bare Ru(0001) slab, bis(ethylcyclopentadienyl)ruthenium adsorbed on a full inhibitor layer of trimethylamine (bound by NMe3 → C3H8N* + ½ H2; 3.2 per nm²), less one molecule per cell,, supercell area of 1.57 nm²
functional: rev-vdW-DF2//r²SCAN+rVV10
remark: not checked against measurements
molecular adsorption energy (negative if bound): -0.82 eV

bare W(110) slab, tetrakis(ethylmethylamido)hafnium adsorbed on a full inhibitor layer of butanethiol (bound by BuSH → C4H9* + S* + ½ H2; 2.7 per nm²), supercell area of 1.48 nm²
functional: optB88-vdW//r²SCAN+rVV10
remark: not checked against measurements; its electronic state is in doubt
molecular adsorption energy (negative if bound): -1.35 eV

amorphous Si3N4, surface groups: 4.3 NH2/nm² + 4.3 NH/nm², bis(cyclopentadienyl)dimethylhafnium adsorbed on a full inhibitor layer of acetylacetone (enol) (bound by Hacac + NH2* → C5H7O2* + NH3; 3.4 per nm²), less one molecule per cell,, supercell area of 1.16 nm²
functional: rev-vdW-DF2//r²SCAN+rVV10
remark: not checked against measurements; one patch of a glass that a learned potential made; the slab has a lower form
molecular adsorption energy (negative if bound): -0.70 eV

amorphous SiO2 with 4.1 OH per nm², SiH2I2 adsorbed, 1.45 nm² cell
functional: ωB97M-V//r²SCAN+rVV10
remark: not checked against measurements; one patch of a glass that a learned potential made; the slab has a lower form
molecular adsorption energy (negative if bound): -0.75 eV

bare (100) face of TiN, MoOF4 adsorbed on a full inhibitor layer of acetic acid (bound by AcOH → C2H3O2* + ½ H2; 5.6 per nm²), supercell area of 1.78 nm²
functional: optB88-vdW//r²SCAN+rVV10
remark: not checked against measurements; its electronic state is in doubt; the adsorbed precursor is ionized, so this holds only at about one per cell
molecular adsorption energy (negative if bound): -1.27 eV

OH-terminated amorphous HfO2 (6.7 OH nm⁻²), methoxo(methyl)bis(methylcyclopentadienyl)hafnium adsorbed on a full inhibitor layer of acetic acid (bound by AcOH + OH* → C2H3O2* + H2O; 6.7 per nm²), less one molecule per cell,, supercell area of 1.19 nm²
functional: HSE06-D3(BJ)//r²SCAN+rVV10
remark: not checked against measurements; one patch of a glass that a learned potential made
molecular adsorption energy (negative if bound): -0.84 eV

bare Cu(111), MoO2Cl2 adsorbed on a full inhibitor layer of acetic acid (bound by AcOH → C2H3O2* + ½ H2; 6.7 per nm²), less one molecule per cell,, 1.48 nm² cell
functional: rev-vdW-DF2//r²SCAN+rVV10
remark: not checked against measurements; it binds more strongly between the inhibitors
molecular adsorption energy (negative if bound): -0.51 eV

bare Mo(110), diethylzinc adsorbed on a full inhibitor layer of (dimethylamino)trimethylsilane (bound by SiMe3(NMe2) → SiC5H14N* + ½ H2; 2.0 per nm²), less one molecule per cell,, 1.54 nm² cell
functional: rev-vdW-DF2//r²SCAN+rVV10
remark: not checked against measurements
molecular adsorption energy (negative if bound): -1.72 eV

hydroxylated monoclinic ZrO2(-111) facet bearing 4.5 bridging OH groups per square nanometer, acetic acid adsorbed, supercell area of 1.33 nm²
functional: optB88-vdW//r²SCAN+rVV10
remark: not checked against measurements; includes a rearrangement of the surface
molecular adsorption energy (negative if bound): -1.48 eV

OH-terminated amorphous Al2O3 (7.2 OH nm⁻²), MoO2Cl2 adsorbed on a full inhibitor layer of dichlorodimethylsilane (bound by SiMe2Cl2 + H* → SiC2H6Cl* + HCl; 3.6 per nm²), supercell area of 1.11 nm²
functional: optB88-vdW//r²SCAN+rVV10
remark: not checked against measurements; one patch of a glass that a learned potential made; the slab has a lower form
molecular adsorption energy (negative if bound): -0.54 eV